DFT results

r2SCAN+rVV10 predicts that Ta,N-codoped t-HfO$_2$ (P42/nmc) with 3.12% Ta on the cation sublattice and 1.56% N on the anion sublattice (cell and ions relaxed to zero stress, single Hf$_{31}$TaO$_{63}$N SQS cell) (remark: the tetragonal cell is distorted, and is tetragonal only on average; the cell is held, and may deform if free; the atoms moved further after the cell was relaxed, which leaves some stress) has an average Born effective charge of Ta of 5.91 e, an average Born effective charge of Hf of 5.23 e, an average Born effective charge of O of -2.62 e and an average Born effective charge of N of -3.13 e.
r2SCAN+rVV10 predicts that Mg/Ta co-doped tetragonal HfO$_2$ (P42/nmc) with 6.25% Mg and 12.5% Ta on the cation sites (cell and ions relaxed to zero stress, single Hf$_{26}$Ta$_4$Mg$_2$O$_{64}$ SQS cell) (remark: the tetragonal cell is distorted, and is tetragonal only on average) has an average Born effective charge of Ta of 6.20 e, an average Born effective charge of Hf of 5.24 e, an average Born effective charge of Mg of 2.32 e and an average Born effective charge of O of -2.59 e.
r2SCAN+rVV10 predicts that Mg/Ta co-doped tetragonal ZrO$_2$ (P42/nmc) with 3.12% Mg and 6.25% Ta on the cation sites (cell and ions relaxed to zero stress, single Zr$_{29}$Ta$_2$MgO$_{64}$ SQS cell) has an average Born effective charge of Ta of 6.24 e, an average Born effective charge of Zr of 5.44 e, an average Born effective charge of Mg of 2.32 e and an average Born effective charge of O of -2.70 e.
r2SCAN+rVV10 gives monoclinic (P21/c) ZrO2 with Ba on 3.12% of the cation sites and Ta on 6.25% of the cation sites (stress-free, one quasi-random Zr29Ta2BaO64 cell) an average Born effective charge of Ta of 6.30 e, an average Born effective charge of Zr of 5.33 e, an average Born effective charge of Ba of 2.88 e and an average Born effective charge of O of -2.65 e.